With HSE06, we obtain for Cu2AuF6 (No. 15) a computed direct band gap of 3.01 eV and a bandgap calculated with spin–orbit coupling (SOC) of 2.68 eV.